DFT results

compound & space group & case & method & remark & static k value & experiment \\
\hline
Al$_{3}$N$_{2}$P & P31m & - & PBEsol & - & 12 & - \\
Ca$_{6}$HfS$_{8}$ & Fm$\bar{3}$m & - & PBEsol & - & 12 & - \\
Ba$_{2}$GaTaO$_{6}$ & Fm$\bar{3}$m & - & PBEsol & - & 28 & - \\
Rb$_{2}$NaInF$_{6}$ & I4/m & ε$_{biax}$ = +3.6% in the (110) plane & PBEsol & - & 10 & - \\
MgGa2Te4 & I-4 & - & r2SCAN & - & 10 & - \\
KSr$_{2}$O$_{6}$I & R$\bar{3}$ & ε$_{biax}$ = +0.75% in the (11$\bar{2}$0) plane & r2SCAN & - & 10 & - \\
Cs$_{2}$Na$_{2}$Mg$_{4}$As$_{3}$P & I4mm & under 2 GPa & PBEsol & doubtful & 14 & - \\
CsY$_{2}$TlSe$_{4}$ & P$\bar{6}$m2 & -0.5% uniaxial strain parallel to [0001] & PBEsol & - & 15 & - \\
Ba$_{2}$HgO$_{2}$Br$_{2}$ & C2/m & ε = +2.4% along [001], all other strain components zero & PBEsol & - & 11 & - \\
RbScTe$_{2}$ & R3m & - & r2SCAN & - & 14 & - \\
NaLiCdO$_{2}$ & P3m1 & - & r²SCAN+D4 & - & 10 & - \\
Cs$_{2}$SCl$_{6}$ & Fm$\bar{3}$m & - & PBEsol & - & 8 & - \\
ordered Mg$_{0.75}$Cd$_{0.25}$O & Cmmm & - & SG4 & - & 14 & - \\
InSbO$_{3}$ & R3m & under 1.5 GPa & PBEsol & - & 10 & - \\
KAgF2 & P63/mmc & - & PBEsol & - & 9 & - \\
BaZrO$_{3}$ & I4/mcm & ε$_{biax}$ = -1.5% in the (001) plane & PBEsol & - & 45 & unstrained BaZrO3 (cubic perovskite, Pm-3m): static permittivity = 43 \\